DFT results

Within GGA-PBE, Ti3CN (space group R3m, No. 160) is found to have a density of states within about 0.2 eV of the Fermi level of 0.656 states/eV per atom, a spin polarisation near the Fermi level of -2.11 % and a largest spin moment on one atom of 0.148 μB.